Q: What does r²SCAN give for Ni6Sc2Si (P-3m1, no. 164)?
A: The imaginary dielectric function ε2 (interband only) at 3 eV is 12 and the imaginary dielectric function ε2 (interband only) at 5 eV is 6.7.

Task: estimate the r²SCAN result for AgO2Ra (P4/mmm, no. 123).
Answer: intensity reflection coefficient at 450 nm 13 %, intensity reflection coefficient at 550 nm 21 %, intensity reflection coefficient at 633 nm 39 % and intensity reflection coefficient at 650 nm 42 %

Task: estimate the r²SCAN result for Bi2Pd4Pt (C2/m, no. 12).
Answer: density of electronic states at εF 0.39 per eV per atom

Task: estimate the HSE result for Sc5Se4 (I4/m).
Answer: theoretical energy gap 0.00 eV

Q: What does r²SCAN shifted to the HSE06 gap give for PbHgTc2O8 (R-3m)?
A: The long-wavelength index of refraction is 2.25, the optical dielectric constant is 5.05, the refractive index at 589 nm is 2.44, the Δn (long-wavelength limit) is 0.110, the birefringence (λ = 589 nm) is 0.587 and the optical absorption edge at 1 μm⁻¹ (direct transitions only) is 1.36 eV.

Task: estimate the r²SCAN result for Cu4GaGe3Sr2 (P-4m2, no. 115).
Answer: intensity reflection coefficient at 450 nm 31 %, intensity reflection coefficient at 550 nm 61 %, intensity reflection coefficient at 633 nm 66 % and intensity reflection coefficient at 650 nm 66 %

Task: estimate the r²SCAN result for AlB2Mg2Ni5 (P4/mbm, no. 127).
Answer: Ni 3d PDOS per atom integrated over occupied states 8.9, centre of gravity of the occupied Ni 3d states with respect to the Fermi energy -2.50 eV, Al 3p PDOS per atom integrated over occupied states 2.7, centre of gravity of the occupied Al 3p states with respect to the Fermi energy -3.80 eV, B 2p PDOS per atom integrated over occupied states 2.9 and centre of gravity of the occupied B 2p states with respect to the Fermi energy -4.63 eV

Task: estimate the r²SCAN result for HfTaGa (Ima2) (remark: metallic, and in good metals electrons carry most of the heat).
Answer: Wiedemann–Franz electronic thermal conductivity at 300 K 21 W/m·K, K/μ 1.53, longitudinal speed of sound 4.80 km s⁻¹, shear wave velocity 2.84 km s⁻¹, mean sound velocity vm 3.14 km s⁻¹, T_Debye 357 K and κ_min 0.85 W/m·K

Q: What does HSE give for AlBMg2O5 (Pbam, no. 55)?
A: The theoretical energy gap is 7.27 eV.

Q: What does r²SCAN+rVV10 give for La6GeSb2Te3 (C2/m)?
A: The Te 5s projected DOS at the Fermi level (states/eV per Te atom) is 0.002 and the Te 5p projected DOS at the Fermi level (states/eV per Te atom) is 0.060.

Q: What does r²SCAN+U shifted to the HSE06 gap give for double perovskite Ca2FeO6W?
A: The refractive index at 47° from [001] at a wavelength of 589 nm is 2.27, the refractive index at 589 nm for light polarized at 11° to a is 2.40 and the refractive index nb at 589 nm is 2.46.

Q: What does r²SCAN give for Cu6ILuO8 (Fm-3m, no. 225)?
A: The imaginary dielectric function ε2 (interband only) at 3 eV is 4.6 and the imaginary dielectric function ε2 (interband only) at 5 eV is 1.5.